We ran r2SCAN meta-GGA on Mo7Tc(201) [P4/mmm, no. 123] and found that its surface energy is 3.18 J m-2.

We ran r²SCAN+rVV10 on InSbTe2(0001) [R3m, no. 160] and found that its surface energy is 0.26 J m-2.

When YScS2(10-14) [R-3m, no. 166] is calculated with r2SCAN meta-GGA, the surface energy is 0.62 J m-2.

When Ca3CdTe4(331) [P-43m, no. 215] is calculated with r2SCAN meta-GGA, the surface energy is 0.42 J m-2.

We ran r2SCAN meta-GGA on HfVGe(112) [I4/mmm, no. 139] and found that its surface energy is 1.98 J m-2.

We ran r2SCAN meta-GGA on the (010) surface plane of Zn4Ge2O7(O3) [Imm2, no. 44] and found that its surface energy is 0.87 J m-2.

We ran r2SCAN meta-GGA on LiYB12(221) [Fm-3m, no. 225] and found that its surface energy is 2.18 J m-2.

When BaLaFeO4(101) [I4mm, no. 107] is calculated with r2SCAN meta-GGA, the surface energy is 0.91 J m-2.

We ran r2SCAN meta-GGA on Ca3UO6(01-12) [R-3, no. 148] and found that its surface energy is 1.02 J m-2.

We ran r2SCAN meta-GGA on the (0001) surface of Cs2Ba(TeO3)2 [R-3m] and found that its surface energy is 0.20 J m-2.

We ran r2SCAN meta-GGA on kesterite-type Cu2ZnSiTe4(100) and found that its surface energy is 0.56 J m-2.

We ran r2SCAN meta-GGA on the (302) surface of GaOF [P41212] and found that its surface energy is 0.95 J m-2.

When the (210) surface of B2 HfCo [Pm-3m] is calculated with r2SCAN meta-GGA, the surface energy is 2.52 J m-2.

When Ta4Nb4Ru(210) [I4/mmm, no. 139] is calculated with r²SCAN+rVV10, the surface energy is 3.09 J m-2.

We ran r2SCAN meta-GGA on the (100) surface of MgSn2O5 [Cmcm] and found that its surface energy is 0.98 J m-2.

We ran r2SCAN meta-GGA on orthorhombic SrBi2Ta2O9(110) [Cmc2_1, no. 36] and found that its surface energy is 1.08 J m-2.